We ran r2SCAN+U on Co2(AsO4)(OH) (Pnnm) and found that its B/G is 2.49, its longitudinal sound velocity is 5.76 km/s, its transverse speed of sound is 2.95 km/s, its mean acoustic wave velocity is 3.30 km/s, its Debye temp. is 429 K and its κph,min is 1.2 W/mK.
When the Sc-Al compound Sc3Al (P6_3/mmc, No. 194) is calculated with r2SCAN meta-GGA (remark: metallic, and in good metals electrons carry most of the heat), the B/G is 1.46, the longitudinal sound velocity is 6.48 km/s, the transverse speed of sound is 3.88 km/s, the mean acoustic wave velocity is 4.29 km/s, the Debye temp. is 457 K and the κph,min is 1.0 W/mK.
We ran r2SCAN meta-GGA on Ni6Al2B (Fm-3m) (remark: metallic, and in good metals electrons carry most of the heat) and found that its B/G is 3.11, its longitudinal sound velocity is 6.36 km/s, its transverse speed of sound is 3.01 km/s, its mean acoustic wave velocity is 3.39 km/s, its Debye temp. is 459 K and its κph,min is 1.4 W/mK.
When As2 La6 P3 Sb1 (C2/m, No. 12) is calculated with r2SCAN+rVV10 (remark: metallic, and in good metals electrons carry most of the heat), the B/G is 1.63, the longitudinal sound velocity is 4.79 km/s, the transverse speed of sound is 2.78 km/s, the mean acoustic wave velocity is 3.09 km/s, the Debye temp. is 298 K and the κph,min is 0.61 W/mK.
We ran r2SCAN meta-GGA on Ag2 O6 Te1 Zr1 (R-3, No. 148) and found that its B/G is 2.39, its longitudinal sound velocity is 6.21 km/s, its transverse speed of sound is 3.22 km/s, its mean acoustic wave velocity is 3.60 km/s, its Debye temp. is 465 K and its κph,min is 1.3 W/mK.
When the barium palladium germanide BaPd2Ge2 (Cmcm, No. 63) is calculated with r2SCAN meta-GGA (remark: metallic, and in good metals electrons carry most of the heat), the B/G is 2.35, the longitudinal sound velocity is 3.52 km/s, the transverse speed of sound is 1.84 km/s, the mean acoustic wave velocity is 2.05 km/s, the Debye temp. is 214 K and the κph,min is 0.49 W/mK.
We ran r2SCAN meta-GGA on ZnSn(BO3)2 (R-3) and found that its B/G is 2.19, its longitudinal sound velocity is 7.24 km/s, its transverse speed of sound is 3.86 km/s, its mean acoustic wave velocity is 4.31 km/s, its Debye temp. is 603 K and its κph,min is 1.8 W/mK.
We ran r2SCAN meta-GGA on Ni2Cu3Zn4 (C2/m) (remark: metallic, and in good metals electrons carry most of the heat) and found that its B/G is 2.85, its longitudinal sound velocity is 5.04 km/s, its transverse speed of sound is 2.46 km/s, its mean acoustic wave velocity is 2.77 km/s, its Debye temp. is 360 K and its κph,min is 1.1 W/mK.
As measured, ZnSe (F-43m) has a longitudinal speed of sound of 4.27 km/s (298 K), a transverse speed of sound of 2.46 km/s and a Debye temperature of 270 K (calorimetric, T to 0 limit, from fit to heat capacity data). When the zinc selenide ZnSe (R3m, No. 160) is calculated with r2SCAN meta-GGA, the B/G is 2.18, the longitudinal sound velocity is 4.46 km/s, the transverse speed of sound is 2.38 km/s, the mean acoustic wave velocity is 2.66 km/s, the Debye temp. is 279 K and the κph,min is 0.64 W/mK.
When Fe1 Ge1 La1 Si1 (P2_1/m, No. 11) is calculated with r2SCAN meta-GGA (remark: metallic, and in good metals electrons carry most of the heat), the B/G is 1.57, the longitudinal sound velocity is 5.04 km/s, the transverse speed of sound is 2.96 km/s, the mean acoustic wave velocity is 3.28 km/s, the Debye temp. is 365 K and the κph,min is 0.85 W/mK.
When the dysprosium platinum silicide DyPt2Si2 (P4/nmm, No. 129) is calculated with r2SCAN meta-GGA (remark: metallic, and in good metals electrons carry most of the heat), the B/G is 4.39, the longitudinal sound velocity is 4.32 km/s, the transverse speed of sound is 1.80 km/s, the mean acoustic wave velocity is 2.04 km/s, the Debye temp. is 236 K and the κph,min is 0.67 W/mK.
We ran r2SCAN meta-GGA on the tantalum ruthenium boride TaRuB (Pbam, No. 55) (remark: metallic, and in good metals electrons carry most of the heat) and found that its B/G is 2.27, its longitudinal sound velocity is 6.01 km/s, its transverse speed of sound is 3.16 km/s, its mean acoustic wave velocity is 3.54 km/s, its Debye temp. is 459 K and its κph,min is 1.3 W/mK.
When the potassium manganese hydride K2MnH9 (P-62m, No. 189) is calculated with r2SCAN meta-GGA, the B/G is 2.18, the longitudinal sound velocity is 4.32 km/s, the transverse speed of sound is 2.30 km/s, the mean acoustic wave velocity is 2.57 km/s, the Debye temp. is 345 K and the κph,min is 1.0 W/mK.
When the gallium sulfide GaS2 (P-1, No. 2) is calculated with r2SCAN+rVV10, the B/G is 1.63, the longitudinal sound velocity is 3.74 km/s, the transverse speed of sound is 2.17 km/s, the mean acoustic wave velocity is 2.41 km/s, the Debye temp. is 255 K and the κph,min is 0.57 W/mK.
We ran r2SCAN meta-GGA on PrRuSi2 (P21/m) (remark: metallic, and in good metals electrons carry most of the heat) and found that its B/G is 1.98, its longitudinal sound velocity is 5.76 km/s, its transverse speed of sound is 3.16 km/s, its mean acoustic wave velocity is 3.53 km/s, its Debye temp. is 395 K and its κph,min is 0.95 W/mK.
When cubic Laves phase HoPt2 is calculated with r2SCAN meta-GGA (remark: metallic, and in good metals electrons carry most of the heat), the B/G is 2.24, the longitudinal sound velocity is 4.19 km/s, the transverse speed of sound is 2.21 km/s, the mean acoustic wave velocity is 2.47 km/s, the Debye temp. is 279 K and the κph,min is 0.69 W/mK.
We ran r2SCAN meta-GGA on AgSbF6 (Fm-3m) and found that its B/G is 5.20, its longitudinal sound velocity is 3.32 km/s, its transverse speed of sound is 1.30 km/s, its mean acoustic wave velocity is 1.47 km/s, its Debye temp. is 161 K and its κph,min is 0.45 W/mK.
We ran r2SCAN meta-GGA on Nb2CrPt9 (P4/mmm) (remark: metallic, and in good metals electrons carry most of the heat) and found that its B/G is 2.39, its longitudinal sound velocity is 4.67 km/s, its transverse speed of sound is 2.42 km/s, its mean acoustic wave velocity is 2.71 km/s, its Debye temp. is 324 K and its κph,min is 0.85 W/mK.
When the Eu-Ir-Ga compound Eu2IrGa3 (P6_3/mmc, No. 194) is calculated with r2SCAN meta-GGA (remark: metallic, and in good metals electrons carry most of the heat), the B/G is 1.58, the longitudinal sound velocity is 3.85 km/s, the transverse speed of sound is 2.26 km/s, the mean acoustic wave velocity is 2.50 km/s, the Debye temp. is 275 K and the κph,min is 0.64 W/mK.
When the sodium samarium titanium oxide NaSmTiO4 (P4/nmm, No. 129) is calculated with r2SCAN meta-GGA, the B/G is 2.18, the longitudinal sound velocity is 6.17 km/s, the transverse speed of sound is 3.29 km/s, the mean acoustic wave velocity is 3.67 km/s, the Debye temp. is 469 K and the κph,min is 1.3 W/mK.
When NiMnO2(OH) (Cmc21) is calculated with r2SCAN+U, the B/G is 2.09, the longitudinal sound velocity is 7.00 km/s, the transverse speed of sound is 3.78 km/s, the mean acoustic wave velocity is 4.22 km/s, the Debye temp. is 600 K and the κph,min is 1.8 W/mK.
When the yttrium magnesium platinum germanide Y3Mg3PtGe2 (P-62m, No. 189) is calculated with r2SCAN meta-GGA (remark: metallic, and in good metals electrons carry most of the heat), the B/G is 1.44, the longitudinal sound velocity is 5.14 km/s, the transverse speed of sound is 3.09 km/s, the mean acoustic wave velocity is 3.42 km/s, the Debye temp. is 365 K and the κph,min is 0.81 W/mK.
When As1 La5 S5 (C2/m, No. 12) is calculated with r2SCAN+rVV10 (remark: metallic, and in good metals electrons carry most of the heat), the B/G is 1.95, the longitudinal sound velocity is 4.77 km/s, the transverse speed of sound is 2.63 km/s, the mean acoustic wave velocity is 2.94 km/s, the Debye temp. is 287 K and the κph,min is 0.60 W/mK.
We ran r2SCAN meta-GGA on the Ti-Nb compound TiNb8 (I4/mmm, No. 139) (remark: metallic, and in good metals electrons carry most of the heat) and found that its B/G is 6.21, its longitudinal sound velocity is 4.99 km/s, its transverse speed of sound is 1.82 km/s, its mean acoustic wave velocity is 2.06 km/s, its Debye temp. is 235 K and its κph,min is 0.70 W/mK.
We ran r2SCAN meta-GGA on the zinc gallium selenide Zn3Ga2Se6 (R3, No. 146) and found that its B/G is 1.76, its longitudinal sound velocity is 3.99 km/s, its transverse speed of sound is 2.27 km/s, its mean acoustic wave velocity is 2.52 km/s, its Debye temp. is 260 K and its κph,min is 0.57 W/mK.
We ran r2SCAN meta-GGA on BaCoOS (Cmcm) and found that its B/G is 1.80, its longitudinal sound velocity is 4.72 km/s, its transverse speed of sound is 2.67 km/s, its mean acoustic wave velocity is 2.96 km/s, its Debye temp. is 330 K and its κph,min is 0.78 W/mK.
We ran r2SCAN meta-GGA on the Gd-Ni-Ga compound Gd3Ni6Ga2 (Im-3m, No. 229) (remark: metallic, and in good metals electrons carry most of the heat) and found that its B/G is 1.97, its longitudinal sound velocity is 4.45 km/s, its transverse speed of sound is 2.45 km/s, its mean acoustic wave velocity is 2.73 km/s, its Debye temp. is 323 K and its κph,min is 0.82 W/mK.
When the zirconium ruthenium palladium antimonide Zr2RuPdSb2 (I-42d, No. 122) is calculated with r2SCAN meta-GGA, the B/G is 2.20, the longitudinal sound velocity is 5.21 km/s, the transverse speed of sound is 2.77 km/s, the mean acoustic wave velocity is 3.10 km/s, the Debye temp. is 333 K and the κph,min is 0.78 W/mK.
We ran r2SCAN meta-GGA on the Ca-La-Rh-Pt compound CaLaRhPt (Amm2, No. 38) (remark: metallic, and in good metals electrons carry most of the heat) and found that its B/G is 2.84, its longitudinal sound velocity is 3.62 km/s, its transverse speed of sound is 1.77 km/s, its mean acoustic wave velocity is 1.99 km/s, its Debye temp. is 207 K and its κph,min is 0.49 W/mK.
We ran r2SCAN meta-GGA on Cl1 Lu1 O3 Se1 (Pnma, No. 62) and found that its B/G is 1.89, its longitudinal sound velocity is 3.93 km/s, its transverse speed of sound is 2.19 km/s, its mean acoustic wave velocity is 2.44 km/s, its Debye temp. is 278 K and its κph,min is 0.68 W/mK.
We ran r2SCAN meta-GGA on Mg2HgS3 (Fdd2) and found that its B/G is 3.14, its longitudinal sound velocity is 4.57 km/s, its transverse speed of sound is 2.16 km/s, its mean acoustic wave velocity is 2.43 km/s, its Debye temp. is 252 K and its κph,min is 0.60 W/mK.
When In1 Sb3 Te6 (P2_1/m, No. 11) is calculated with r2SCAN+rVV10, the B/G is 3.32, the longitudinal sound velocity is 2.41 km/s, the transverse speed of sound is 1.12 km/s, the mean acoustic wave velocity is 1.26 km/s, the Debye temp. is 115 K and the κph,min is 0.25 W/mK.